Computed values

crystal; system; functional; remark; result
thiophene adsorbed on diamond(100)-(2×1), with one H on each dimer atom; molecular adsorbate, areal density 0.99 nm⁻²; r2SCAN+rVV10; not checked against measurements; binding energy to the surface (negative if bound) -0.37 eV
SiMe3(OMe) adsorbed on α-quartz SiO2(0001) with 9.7 geminal silanols per nm²; coverage 0.70 per nm², intact; RPBE-D3//r2SCAN+rVV10; the same calculation in r2SCAN+rVV10 missed its lab check; binding energy to the surface (negative if bound) -0.56 eV
RuCp2 adsorbed on bare Ge(100), with buckled dimers (p(2×2)); coverage 0.78 per nm², intact; ωB97M-V//r2SCAN+rVV10; "the same calculation in r2SCAN+rVV10 missed its lab check; partly dissociated, with a bond stretched by over 18%"; binding energy to the surface (negative if bound) -1.20 eV
CH3CH(CH3)NCCHNC(CH3)CH3 on Co/Si-terminated CoSi(100); -; optB88-vdW//rev-vdW-DF2; the same calculation in rev-vdW-DF2 missed its lab check; "ΔE_ads (negative for stable adsorption) -3.55 eV; formation energy referenced to gas-phase CH4, NH3 and H2 6.17 eV"
SiH2(NEt2)2 adsorbed on hydroxylated monoclinic HfO2(-111), with 2.3 terminal OH and 2.3 bridging OH per nm²; molecular adsorbate, areal density 0.57 nm⁻²; ωB97M-V//r2SCAN+rVV10; not checked against measurements; binding energy to the surface (negative if bound) -1.57 eV
SF6(ads) on bare monoclinic-phase ZrO2(-111); molecular adsorbate, areal density 0.75 nm⁻²; RPBE-D3//r2SCAN+rVV10; not checked against measurements; binding energy to the surface (negative if bound) -0.22 eV
SiH(NMe2)3 adsorbed on bare α-Al2O3(0001); molecular adsorbate, areal density 0.73 nm⁻²; ωB97M-V//r2SCAN+rVV10; not checked against measurements; binding energy to the surface (negative if bound) -2.56 eV
Co(CO)3(NO) on Si-precovered (16.1 nm⁻²), Si-terminated CoSi2(111); 1.12 nm² surface supercell; r2SCAN+rVV10//rev-vdW-DF2; the same calculation in rev-vdW-DF2 missed its lab check on clean surfaces; ΔE_ads (negative for stable adsorption) -1.09 eV
SF4/β-Si3N4(0001) adsorption system with site densities of 6.0 per nm² for NH2 and 6.0 per nm² for NH; molecular adsorbate, areal density 0.67 nm⁻²; HSE06-D3//r2SCAN+rVV10; not checked against measurements; binding energy to the surface (negative if bound) -0.54 eV
TiBr4 adsorbate on Al3Ti(110), Al-terminated; -; r2SCAN+rVV10//rev-vdW-DF2; "the same calculation in rev-vdW-DF2 missed its lab check; may include the slab's own magnetism; the program warned about an electronic state"; "ΔE_ads (negative for stable adsorption) -2.47 eV; formation energy with Ti(s), HBr(g) and H2(g) as reference states -7.64 eV"
aniline adsorbed on Si(111), with one CH3 on each top Si atom; molecular adsorbate, areal density 0.87 nm⁻²; r2SCAN+rVV10; not checked against measurements; binding energy to the surface (negative if bound) -0.44 eV
adsorbed TiCl4 on bare Ta(110); molecular adsorbate, areal density 0.81 nm⁻²; rev-vdW-DF2; the same calculation in r2SCAN+rVV10 missed its lab check; binding energy to the surface (negative if bound) -3.93 eV